Bi2TeS2 (P321), (0001) surface by r2SCAN+rVV10 -> ionization energy 6.36 eV
Y$_{3}$IrPd$_{3}$ (No. 148) by r2SCAN meta-GGA -> heat of formation -0.92 eV per atom
CaBiZnVO6 (Pnma), (100) surface by r2SCAN meta-GGA -> surface energy per unit area 0.73 J/m2
Pt3Si (Pnma) by r2SCAN meta-GGA -> volume per atom 14.8 Å3/atom
Hf$_{3}$Ge(130) surface (No. 86) by r2SCAN meta-GGA -> WF 3.69 eV
TaWTe$_{4}$ (No. 31) by r2SCAN+rVV10 -> density 9.28 g/cm³, energy above the lowest-energy combination of other phases 9 meV/atom, cohesive energy per atom 4.72 eV per atom, density of states at the Fermi energy 0.38 per eV per atom
Si$_{3}$O$_{6}$S (No. 1) by r2SCAN meta-GGA -> magnetic moment per atom 0.00 μ_B/atom
Y2Sc2HfN5 (R-3m) by DFT (PBEsol) -> compression modulus 206 GPa
GaAl2Te3 (C2/m), Sb on Te's site by the study of a defect (r2SCAN+rVV10, against HSE06's band edges) -> ΔH$_{f}$ of the defect at E$_{F}$ = E$_{VBM}$ + E$_{g}$/2 in its most favorable growth limit 0.56 eV
MgCrMoO$_{4}$ (No. 5) by r2SCAN meta-GGA -> magnetic moment per atom 0.00 μ_B/atom
LiBi4S7 (P-3m1) by r2SCAN+rVV10 -> density 6.09 g/cm³, cohesive energy per atom 3.26 eV per atom, density of states at the Fermi energy 0.515 per eV per atom
Li$_{9}$NiCo$_{5}$Si$_{5}$O$_{20}$ (No. 7) by r2SCAN+U -> magnetic moment per atom 0.00 μ_B/atom
K2Ra2BaO4 (Cm), (010) surface by r2SCAN meta-GGA -> electron affinity (semilocal DFT) 1.58 eV, IE (semilocal DFT) 2.82 eV
InGaAs$_{2}$ (No. 33) by r2SCAN+rVV10 -> volume per atom 25.1 Å3/atom
RbLa$_{3}$In$_{2}$Te$_{3}$ (No. 156) by r2SCAN+rVV10 -> modulus of rigidity 24 GPa, modulus of elasticity 60 GPa
Zr3Ta2N6 (R-3m) by r2SCAN meta-GGA -> magnetic moment per atom 0.00 μ_B/atom